| formula | space group | case | theory | result |
|---|---|---|---|---|
| Ca3 Cu2 O5 | Immm | - | MACE-MPA-0 (machine-learned potential) | volume 12.6 Å³ per atom |
| Cu1 Hf4 N2 Zn1 | P-6m2 | - | r2SCAN | volume 15.2 Å³ per atom |
| Pb1 Sc1 | P21/m | - | r2SCAN | a-axis length 4.266 Å; b-axis length 4.252 Å; lattice parameter c 5.945 Å; density ρ 8.319 g/cc; average nearest-neighbour interatomic distance 2.980 Å; mean separation ⟨d⟩ between lead and its 9 closest neighbors 3.126 Å |
| ordered Mg0.75Zn0.25O | Pmm2 | -1.5% biaxial strain in the (001) plane | PBEsol | E_strained − E_unstrained 2.998 meV/atom; mean in-plane stress σ∥ (positive = tensile) -2.769 GPa |
| Ti3Pt2NiGa3 | P-62m | - | r2SCAN | density ρ 9.997 g/cc; average nearest-neighbour interatomic distance 2.567 Å; a-axis length 7.149 Å; lattice parameter c 3.008 Å; mean Ti-site bond distance (CN = 13) 2.825 Å |
| Sr8Co3Ru | Pm-3m | - | r2SCAN | density of states within about 0.4 eV of the Fermi energy 0.987 states/eV per atom; spin polarization near the Fermi level -44.40 %; highest spin moment of any atom 2.018 μ_B |
| Ga1 La1 O1 S2 | Pca21 | - | r²SCAN+D3(BJ)-ATM | electron effective mass 1.43 m_0 |
| Be1 Hg1 S3 Zn1 | Imm2 | - | ωB97X | computed band gap 7.17 eV |
| ordered In0.5Al0.5P | P-4m2 | +1.5% biaxial strain in the (100) plane | LDA | volume 22.8 Å³ per atom |
| Po1 Se4 Te1 | P2/m | - | r²SCAN+rVV10 | volume 28.7 Å³ per atom |
| Sc3Ni6Zn2In | Immm | - | HSE06 | E_form -0.44 eV/atom |
| C6 Hf4 Nb1 V1 | C2/m | - | PET-OMat-S (machine-learned potential) | Voigt–Reuss–Hill shear modulus 171.7 GPa; E_VRH 417.5 GPa; VRH Poisson's ratio 0.216; isotropic aggregate VP 6.576 km/s; polycrystalline transverse sound velocity 3.958 km/s; Debye temperature from elastic constants 573.3 K |